{"formula": "tetragonal Ga2 Zr3", "sg": "P4/mbm", "case": "(100) surface plane, slab thickness = 3.6 Å", "xc": "PBE", "D(E) averaged from about 0.2 eV below to about 0.2 eV above EF [states/eV per atom]": 1.515}
{"formula": "TiGeSi", "sg": "F222", "case": "(110) surface, 4.3 Å film", "xc": "PBEsol", "D(E) averaged from about 0.2 eV below to about 0.2 eV above EF [states/eV per atom]": 0.527}
{"formula": "rock salt indium monoarsenide", "case": "(001) surface plane, slab thickness = 14.1 Å", "xc": "PW91", "D(E) averaged from about 0.2 eV below to about 0.2 eV above EF [states/eV per atom]": 0.668}
{"formula": "hexagonal MnSb (manganese monoantimonide)", "sg": "P63/mmc", "case": "(10-10) surface plane, slab thickness = 3.4 Å", "xc": "vdW-DF2", "D(E) averaged from about 0.2 eV below to about 0.2 eV above EF [states/eV per atom]": 0.440, "spin polarization ratio near the Fermi energy [%]": -41.87, "largest local spin magnetic moment μ_spin [μ_B]": 3.608}
{"formula": "tetragonal In1 Ni2 Sc2", "sg": "P4/mbm", "case": "(100) surface plane, slab thickness = 7.1 Å", "xc": "r2SCAN", "remark": "doubtful", "D(E) averaged from about 0.2 eV below to about 0.2 eV above EF [states/eV per atom]": 0.613}
{"formula": "hexagonal InTe (indium(II) telluride)", "sg": "P63/mmc", "case": "(10-10) surface plane, slab thickness = 11.2 Å", "xc": "LDA", "remark": "doubtful", "D(E) averaged from about 0.2 eV below to about 0.2 eV above EF [states/eV per atom]": 0.370}
{"formula": "rhombohedral elemental bismuth", "case": "(10-11) surface plane, slab thickness = 11.3 Å", "xc": "PBEsol", "remark": "doubtful", "D(E) averaged from about 0.2 eV below to about 0.2 eV above EF [states/eV per atom]": 0.134}
{"formula": "NaFeAs (sodium iron arsenide)", "case": "(100) thin film, slab thickness of about 8 Å, indexed in the ordered cell, As atoms nearest the surface replaced with Ga", "xc": "PBE", "D(E) averaged from about 0.2 eV below to about 0.2 eV above EF [states/eV per atom]": 0.763, "spin polarization ratio near the Fermi energy [%]": -26.74, "largest local spin magnetic moment μ_spin [μ_B]": 2.323}
{"formula": "trigonal Ce2O3 (dicerium trioxide)", "sg": "P-3m1", "case": "(0001) surface plane, slab thickness = 11.9 Å", "xc": "revPBE", "D(E) averaged from about 0.2 eV below to about 0.2 eV above EF [states/eV per atom]": 2.040, "spin polarization ratio near the Fermi energy [%]": 98.43, "largest local spin magnetic moment μ_spin [μ_B]": 0.854}
{"formula": "Nb2CN", "sg": "Imm2", "case": "(100) surface, 9.0 Å film", "xc": "PBE", "D(E) averaged from about 0.2 eV below to about 0.2 eV above EF [states/eV per atom]": 0.628}
{"formula": "bcc gold", "case": "(110) surface plane, slab thickness = 6.9 Å", "xc": "PBE", "D(E) averaged from about 0.2 eV below to about 0.2 eV above EF [states/eV per atom]": 0.295}
{"formula": "cubic Cl6 Rb2 Sb1", "sg": "Fm-3m", "case": "(111) surface plane, slab thickness = 17.5 Å", "xc": "PBEsol", "D(E) averaged from about 0.2 eV below to about 0.2 eV above EF [states/eV per atom]": 0.360}
{"formula": "corundum-type Ti2O3", "sg": "R-3c", "xc": "LDA", "remark": "doubtful", "D(E) averaged from about 0.2 eV below to about 0.2 eV above EF [states/eV per atom]": 0.433}
{"formula": "RuCoAl", "sg": "I4mm", "xc": "PBE", "D(E) averaged from about 0.2 eV below to about 0.2 eV above EF [states/eV per atom]": 0.706, "⟨vF⟩ [10⁵ m/s]": 3.079, "spin polarization ratio near the Fermi energy [%]": 17.20, "largest local spin magnetic moment μ_spin [μ_B]": 1.412}
{"formula": "rock salt zirconium(III) nitride", "case": "(001) surface plane, slab thickness = 13.8 Å", "xc": "PBEsol", "D(E) averaged from about 0.2 eV below to about 0.2 eV above EF [states/eV per atom]": 0.285}
{"formula": "CrB (chromium monoboride)", "case": "(001) thin film, ≈9 Å thick, Cr → Mo substitution at the outermost Cr sites", "xc": "r2SCAN", "D(E) averaged from about 0.2 eV below to about 0.2 eV above EF [states/eV per atom]": 0.686}
{"formula": "trigonal Ca1 Sb2 Zn2", "sg": "P-3m1", "xc": "PBE", "D(E) averaged from about 0.2 eV below to about 0.2 eV above EF [states/eV per atom]": 0.044}
{"formula": "Ta2W", "sg": "Fmmm", "case": "(100) surface, 4.8 Å film", "xc": "PBEsol", "D(E) averaged from about 0.2 eV below to about 0.2 eV above EF [states/eV per atom]": 0.844}
{"formula": "C54 titanium disilicide", "sg": "Fddd", "case": "(001) surface plane, slab thickness = 8.4 Å", "xc": "optB86b-vdW", "D(E) averaged from about 0.2 eV below to about 0.2 eV above EF [states/eV per atom]": 0.714}
{"formula": "Nb (columbium)", "case": "(111) surface plane, slab thickness = 4.7 Å", "xc": "rev-vdW-DF2", "D(E) averaged from about 0.2 eV below to about 0.2 eV above EF [states/eV per atom]": 0.863}
{"formula": "orthorhombic Cu1 Ir1 Ni1 Ru1", "sg": "Pmm2", "case": "(110) surface plane, slab thickness = 4.4 Å", "xc": "LDA", "D(E) averaged from about 0.2 eV below to about 0.2 eV above EF [states/eV per atom]": 1.394}
{"formula": "Li4Cu2AgAl", "sg": "R-3m", "case": "(11-20) surface, 4.2 Å film", "xc": "PBEsol", "D(E) averaged from about 0.2 eV below to about 0.2 eV above EF [states/eV per atom]": 0.409}
{"formula": "trigonal HfTe2 (hafnium(IV) telluride)", "sg": "P-3m1", "xc": "LDA (VWN)", "D(E) averaged from about 0.2 eV below to about 0.2 eV above EF [states/eV per atom]": 0.309, "⟨vF⟩ [10⁵ m/s]": 5.219}
{"formula": "Co (cobalt metal)", "case": "(0001) thin film, ≈14 Å thick, Co → Ag substitution at the outermost Co sites", "xc": "PBEsol", "D(E) averaged from about 0.2 eV below to about 0.2 eV above EF [states/eV per atom]": 0.770, "spin polarization ratio near the Fermi energy [%]": -58.04, "largest local spin magnetic moment μ_spin [μ_B]": 1.658}
{"formula": "RhCuAl2", "sg": "C2/m", "case": "(010) surface, 5.7 Å film", "xc": "PBEsol", "D(E) averaged from about 0.2 eV below to about 0.2 eV above EF [states/eV per atom]": 0.554}
{"formula": "HfC (hafnium(IV) carbide)", "case": "(110) thin film, ≈10 Å thick, Hf → Nb substitution at the outermost Hf sites", "xc": "PBEsol", "D(E) averaged from about 0.2 eV below to about 0.2 eV above EF [states/eV per atom]": 0.506}
{"formula": "orthorhombic ordered W0.5Mo0.5N", "sg": "Imm2", "case": "(100) surface plane, slab thickness = 8.6 Å", "xc": "LDA", "D(E) averaged from about 0.2 eV below to about 0.2 eV above EF [states/eV per atom]": 0.599}
{"formula": "VO2", "case": "(100) film, about 9 Å thick", "xc": "PBE", "D(E) averaged from about 0.2 eV below to about 0.2 eV above EF [states/eV per atom]": 0.402, "spin polarization ratio near the Fermi energy [%]": 97.68, "largest local spin magnetic moment μ_spin [μ_B]": 1.075}
{"formula": "orthorhombic Ta1 W1", "sg": "Cmmm", "case": "(010) surface plane, slab thickness = 11.6 Å", "xc": "RPBE", "D(E) averaged from about 0.2 eV below to about 0.2 eV above EF [states/eV per atom]": 0.812}
{"formula": "Cu3Au-type TiPt3", "case": "(111) surface plane, slab thickness = 9.0 Å", "xc": "r2SCAN", "D(E) averaged from about 0.2 eV below to about 0.2 eV above EF [states/eV per atom]": 0.481}
{"formula": "rhombohedral CdSnAs2 (cadmium tin diarsenide)", "sg": "R-3m", "case": "(11-20) surface plane, slab thickness = 7.9 Å", "xc": "PBEsol", "D(E) averaged from about 0.2 eV below to about 0.2 eV above EF [states/eV per atom]": 0.449}
{"formula": "Co1 Fe1", "case": "(110) thin film, roughly 10 angstroms thick", "xc": "PBE", "D(E) averaged from about 0.2 eV below to about 0.2 eV above EF [states/eV per atom]": 0.660, "largest local spin magnetic moment μ_spin [μ_B]": 2.885}